{"formula": "thermal-mode ALD Ir on Ir(211) (precursor: Ir(CH₂CHCH₂)₃, co-reactant: CH₃OH)", "case": "doses: 10 Pa for 2 s then 100 Pa for 10 s, with 5 s purges", "xc": "a mean-field microkinetic model on RPBE//rev-vdW-DF2 (worse than guessing on published processes)", "remark": "this model missed its lab check; every site acts as a step edge in the model; the precursor already loosens a ligand as it lands; the model has no sink for the precursor's carbon, so any that stays limits growth; unlimited, CVD-like growth from an endless supply of gas, with solid C favoured", "net Ir loading per cycle at T = 300 °C [atoms/nm²]": 2.2, "net Ir loading per cycle at T = 400 °C [atoms/nm²]": 9.0}